Calculated properties

When Zn₂TeS (P4̄m2, tetragonal) is calculated with revPBE+D3(BJ), the mixing enthalpy with respect to F4̄3m ZnTe and F4̄3m ZnS is 54.52 meV atom⁻¹.